Simulation summary

[r²SCAN] Si (Fd-3m), ordered Se-for-Si substitution (1 per 16 Si sites), electrically neutral F-43m cell of Si15Se, shear loading along [11-2] on (111), fully relaxed apart from the imposed shear: distance between the Si-Si neighbours that the load stretches most (at 0% shear strain) = 2.325 Å, distance between the Si-Si neighbours that the load stretches most (at 1.4% shear strain) = 2.329 Å, distance between the Si-Si neighbours that the load stretches most (at 3.5% shear strain) = 2.334 Å, distance between the Si-Si neighbours that the load stretches most (at 7% shear strain) = 2.342 Å, distance between the Si-Si neighbours that the load stretches most (at 10.5% shear strain) = 2.353 Å, distance between the Si-Si neighbours that the load stretches most (at 14% shear strain) = 2.364 Å
[r²SCAN] molybdenum silicide MoSi2 (I4/mmm), C11b, (110) biaxial tension, in-plane ε_1 = ε_2, out-of-plane σ_3 = 0: distance between the Si-Si neighbours that the load stretches most (at 0% biaxial strain) = 2.628 Å, distance between the Si-Si neighbours that the load stretches most (at 0.8% biaxial strain) = 2.651 Å, distance between the Si-Si neighbours that the load stretches most (at 2% biaxial strain) = 2.686 Å, distance between the Si-Si neighbours that the load stretches most (at 4% biaxial strain) = 2.746 Å, distance between the Si-Si neighbours that the load stretches most (at 6% biaxial strain) = 2.808 Å, distance between the Si-Si neighbours that the load stretches most (at 8% biaxial strain) = 2.871 Å